Calculated properties

crystal; space group; theory; harmonic mean of the directional hole effective masses [m_e]
orthorhombic NaAgSe; Cmme, #67; GGA-PBEsol; 1.016